With r2SCAN, we obtain for the barium nickel oxide BaNi2O2 (space group I41/amd, #141) a V/N of 16.1 Å³/atom.

Calculations on intermetallic Ag2CdZn (space group Fm-3m, #225) with r2SCAN yield a ρ of 9.50 g/cm^3, a signed distance to the hull of all other phases (positive above) of 42 meV/atom, a cohesive energy of the solid of 2.09 eV per atom and a DOS at E_F of 0.25 per eV per atom.